Q: What does GGA-PBEsol give for a neutral Zn vacancy defect in BCT-zinc monoxide (biaxially strained by +3% in the (001) plane, cell of 32 atoms)?
A: The mean outward relaxation of the nearest neighbours around the defect is 0.269 Å and the max. displacement of host atoms is 0.364 Å.

Q: What does GGA-PBE give for a neutral Sb-on-As antisite (site 1 of 2) in Mg6As2BiSb (C2) (30-atom cell)?
A: The mean outward relaxation of the nearest neighbours around the defect is 0.103 Å and the max. displacement of host atoms is 0.258 Å.